First-principles data

wide sample 7 of the S-doped a-Ti0.50(Si,Ge)0.50/Si0.5Ge0.5 junction (dopant in place of Ge at film site 13, 3 Ti + 4 Ge coordination)
functional: PET-MAD (a learned potential, unrelaxed)
segregation energy with respect to a bulk site: -1.33 eV

antimony replacing silicon at site 1 (surrounded by 2 Ti and 3 Si) in atomic plane 1 of sample 1 of an amorphous Ti0.33Si0.67 contact on silicon
functional: PET-MAD (a learned potential, unrelaxed)
segregation energy with respect to a bulk site: -0.123 eV

C substituting for Ge in plane 2 (site 5, 3 Ge and 1 Si neighbors) at the a-Ti0.50(Si,Ge)0.50/Si0.5Ge0.5 interface, wide sample 9
functional: HSE06 + SOC
segregation energy with respect to a bulk site: 0.27 eV
electron SBH shift: 0.0221 eV

As for Si in the film (site 1, with 2 Ti and 4 Si as neighbours) at a contact of amorphous Ti0.50Si0.50 on Si, wide sample 4
functional: HSE06 + SOC
segregation energy with respect to a bulk site: -1.47 eV
electron SBH shift: 0.057 eV

P for Si in plane 1 (site 1, with 2 Ti and 3 Si as neighbours) at a contact of amorphous Ti0.50(Si,Ge)0.50 on Si0.5Ge0.5, sample 16
functional: r2SCAN (VASP, relaxed)
segregation energy with respect to a bulk site: -1.03 eV
electron SBH shift: -0.170 eV
volume change on adding the dopant: -1.13 Å^3

As for Si in plane 3 (site 1, with 4 Si as neighbours) at a contact of amorphous Ni0.50Si0.50 on Si, sample 1
functional: PET-MAD (a learned potential, unrelaxed)
segregation energy with respect to a bulk site: -0.0936 eV

Si0.5Ge0.5/amorphous Ti0.50(Si,Ge)0.50 interface (sample 1) with B in place of Si at site 1 of layer 4 (neighboring atoms: 2 Ge and 2 Si)
functional: r2SCAN (VASP, relaxed)
segregation energy with respect to a bulk site: -0.36 eV
electron SBH shift: 0.836 eV
volume change on adding the dopant: -11.1 Å^3

wide sample 7 of the contact of amorphous Ti0.50Si0.50 on silicon with Si replaced by Sn at plane 3, site 1 (4 Si neighbours)
functional: r2SCAN (VASP, relaxed)
segregation energy with respect to a bulk site: 0.128 eV
electron SBH shift: -0.0518 eV
volume change on adding the dopant: 5.41 Å^3